Calculated properties

DFT-PBEsol gives HgO (Pm-3m) an average DOS within approximately ±0.2 eV of the Fermi level of 0.512 states/eV per atom and a Fermi-surface average of v$_{F}$ of 1.882 10⁵ m/s.

DFT (LDA) gives ScGe$_{2}$BiTe$_{5}$ (R3m) an average DOS within approximately ±0.2 eV of the Fermi level of 0.147 states/eV per atom.

GAM predicts that CaLa$_{2}$CoO$_{6}$ (R-3) has an average DOS within approximately ±0.2 eV of the Fermi level of 0.674 states/eV per atom, a spin polarisation in the vicinity of the Fermi level of -100 % and a largest local spin magnetic moment μ$_{spin}$ of 0.923 Bohr magnetons.

OFR2 gives Rh$_{2}$Zn$_{3}$Pt$_{3}$ (C222) an average DOS within approximately ±0.2 eV of the Fermi level of 0.849 states/eV per atom.

rev-vdW-DF2 gives Mo$_{2}$TiSe$_{3}$Te$_{3}$ (P3m1) (on the lattice of Zr2TiSe3Te3) an average DOS within approximately ±0.2 eV of the Fermi level of 0.637 states/eV per atom.

DFT-r2SCAN gives WSnS$_{4}$ (Cm) (on the lattice of WSnSe4) an average DOS within approximately ±0.2 eV of the Fermi level of 0.291 states/eV per atom.

DFT (LDA) gives 1T-PdSe$_{2}$ an average DOS within approximately ±0.2 eV of the Fermi level of 0.404 states/eV per atom and a Fermi-surface average of v$_{F}$ of 5.782 10⁵ m/s.

vdW-DF2 gives TiV$_{2}$CrC$_{4}$ (R3m) (-0.75% biaxial strain in the (0001) plane) an average DOS within approximately ±0.2 eV of the Fermi level of 0.514 states/eV per atom.

MS-B86bl predicts that TaMoRh$_{8}$ (Cmmm) (+2% biaxial strain in the (001) plane) has an average DOS within approximately ±0.2 eV of the Fermi level of 1.047 states/eV per atom.

DFT-r2SCAN gives W$_{2}$PtAl$_{3}$ (R-3m) an average DOS within approximately ±0.2 eV of the Fermi level of 0.470 states/eV per atom.

DFT-r2SCAN gives FeIr$_{6}$Cu (P4/mmm) an average DOS within approximately ±0.2 eV of the Fermi level of 1.011 states/eV per atom, a spin polarisation in the vicinity of the Fermi level of 0.94 % and a largest local spin magnetic moment μ$_{spin}$ of 3.224 Bohr magnetons.

AM05 predicts that Ca2Pd2Zn (Immm) has an average DOS within approximately ±0.2 eV of the Fermi level of 0.411 states/eV per atom.